With r²SCAN+rVV10, we obtain for one bismuth atom on an unsupported 1H-phase WSe$_2$ monolayer with one selenium vacancy on the upper side (where the adatom comes to rest after approaching the upper face) a net Bader charge of Bi of 0.17 e, a Bi magnetic moment (Hirshfeld) of 0.20 Bohr magnetons, a net spin moment of 1 Bohr magnetons and a closest Bi–W distance of 2.86 Å.
With r²SCAN+rVV10, we obtain for one Bi atom on substrate-free monolayer 1H-MoS$_2$ with a Mo-centred vacancy including three of its first-shell S atoms (cut from the top face) (where the adatom comes to rest after approaching the upper face) a net Bader charge of Bi of 0.46 e, a Bi magnetic moment (Hirshfeld) of 0.05 Bohr magnetons, a net spin moment of 1 Bohr magnetons and a closest Bi–Mo distance of 2.84 Å.
With r²SCAN+rVV10, we obtain for one Bi atom on free-standing monolayer 1T-PtS2 with one S vacancy in the upper face (where it lands from above) a net Bader charge of Bi of 0.78 e, a Bi magnetic moment (Hirshfeld) of 0.18 Bohr magnetons, a net spin moment of 1 Bohr magnetons and a closest Bi–Pt distance of 2.69 Å.
With r²SCAN, we obtain for an extra Bi atom in organosilicate glass (SiCOH) whose bridges are one-quarter CH$_2$ (charge state +3, ground-state site in each structural model, averaged over models) (remark: the glass is a bond-switching model) a net Bader charge of Bi of 1.96 e and a net spin moment of 0 Bohr magnetons.